| formula | case | method | remark | Ni 2p3/2 binding energy (referenced to the Fermi level, calibrated to one measured line) [eV] |
|---|---|---|---|---|
| bare NiSi(010), in the setting Pnma, whose b is the shortest axis | surface Ni atom (bonded to 6 Si, and to Nb of the adsorbate; 1.3 Å below the adsorbate-free surface's top heavy atom; one of 2 alike) beside reacted NbCl5 (split into Cl3Nb (on Ni and Si), Cl (on Si) and Cl (on Ni and Si)), coverage 0.89 per nm² | PBEsol ΔSCF on r²SCAN+rVV10 geometries | its lab check passed, but had no case like this; the thin slab distorts; the surface is metastable, as it has a lower form; its calibration, in a metal, may not carry over; other products may be lower | 853.10 |